DFT results

- ordered Pb<sub>4</sub>SnSe<sub>3</sub>Te<sub>0.5</sub>S<sub>1.5</sub> [Pm]: DFT-r2SCAN (remark: doubtful: it includes the strain energy of another functional's geometry) heat of formation -0.59 eV per atom
- AgIn2Sn2 [I4mm]: DFT-r2SCAN heat of formation 0.10 eV per atom
- ordered Cs<sub>2</sub>Zn<sub>0.5</sub>Cd<sub>0.5</sub>SbH [Pm]: PET-OMat-S (machine-learned potential) heat of formation -0.34 eV per atom
- La3AlGa4SnO14 [P3]: DFT-r2SCAN heat of formation -2.82 eV per atom
- WYAs<sub>3</sub> [P2<sub>1</sub>/m]: LAK (remark: doubtful: it includes the strain energy of another functional's geometry) heat of formation -0.22 eV per atom
- perovskite rubidium copper trifluoride [I4/mcm]: WC (remark: doubtful: it includes the strain energy of another functional's geometry) heat of formation -2.05 eV per atom
- potassium hexafluoroiridate(V) [R-3m]: DFT-HSE06 heat of formation -2.02 eV per atom
- TeP<sub>2</sub>O<sub>6</sub>F<sub>2</sub> [P-3]: DFT (LDA) (remark: doubtful: it includes the strain energy of another functional's geometry) heat of formation -2.20 eV per atom